{"formula": "the gas-phase dissociative ionization e⁻ + SeOCl → SeO + Cl⁺ + 2 e⁻", "xc": "r2SCAN-D4//ωB97X-D3(BJ)", "remark": "not checked against measurements", "0 K thermochemical limit for the reaction [eV]": 15.43}
{"formula": "gas-phase dissociative electron attachment e⁻ + TiCpCl3 → TiCl3⁻ + Cp", "xc": "B2GP-PLYP-D3(BJ)//ωB97X-D3(BJ)", "remark": "not checked against measurements", "0 K thermochemical limit for the reaction [eV]": 1.52}